Q: What does r2SCAN+rVV10 give for 2H-MoTe2 (space group P63/mmc) with S replacing 1% of the Te atoms (2.6×10²⁰ cm⁻³) (bulk, supercell model with neutral dopants, fixed undoped r2SCAN+rVV10 lattice, Wyckoff site symmetry 3m) (remark: not checked against measurements)?
A: The mean nearest-neighbor distance of S is 2.418 Å, the displacement of S from the lattice site is 0.40 Å and the mean nearest-neighbor distance of the replaced atom in the undoped host is 2.722 Å.

Q: What does r2SCAN+rVV10 give for 2H-MoSe2 (space group P63/mmc) with S replacing 2.08% of the Se atoms (6.7×10²⁰ cm⁻³) (bulk, supercell model with neutral dopants, fixed undoped r2SCAN+rVV10 lattice, Wyckoff site symmetry 3m) (remark: not checked against measurements)?
A: The mean nearest-neighbor distance of S is 2.408 Å, the displacement of S from the lattice site is 0.16 Å and the mean nearest-neighbor distance of the replaced atom in the undoped host is 2.530 Å.

Task: estimate the r2SCAN result for InSb (space group F-43m) doped with 9.0×10²⁰ cm⁻³ S occupying 6.25% of the Sb sublattice (neutral dopant in a periodic supercell, lattice parameters fixed at undoped r2SCAN+rVV10 values, -43m site symmetry) (remark: not checked against measurements).
Answer: mean nearest-neighbor distance of S 2.699 Å, displacement of S from the lattice site 0.00 Å and mean nearest-neighbor distance of the replaced atom in the undoped host 2.824 Å